Compound & Functional & Remark & d$_{min}$(adatom–Nb) at the lowest-energy adsorption site [angstrom] & Vertical adatom height in the most favourable adsorption site, referenced to the clean surface's outermost atom [angstrom] & Bader charge at the lowest-energy site [e] & Adatom local spin magnetic moment, magnitude, by Hirshfeld analysis at the energetically most favorable site [Bohr magnetons] \\
\hline
one W atom adsorbed on two Nb monolayers grown pseudomorphically on Ta(110) & r2SCAN+rVV10 & the added element's arrangement is assumed & 2.44 & 1.62 & -0.65 & 0.00 \\